Computed values

Within GFN1-xTB (tight binding), Mo3S5Se (P3m1) (remark: doubtful: it relaxed to a cell whose proportions differ from the given one's by over 8%; without LO-TO splitting) is found to have a highest zone-center phonon of 400 cm-1.

Ti3Se5 (C2/c) was studied in MACE-MPA-0 (machine-learned potential) (remark: without LO-TO splitting), where its highest zone-center phonon equals 255 cm-1.